OFR2 predicts that CsErO2 (R-3m) (remark: doubtful) has a hole conductivity effective mass (directional harmonic mean) of 1.454 mₑ.